Compound & Symmetry & Case & Theory & Remark & Result \\
\hline
intermetallic Mn₆PtNi & P4/mmm & - & PBEsol & - & net moment 0.30 μB per atom \\
GeSb2SeTe3 & - & sheet, +2% uniaxial strain along a shortest lattice vector, other dimensions held & r2SCAN+rVV10 & doubtful & ionization potential 6.06 eV \\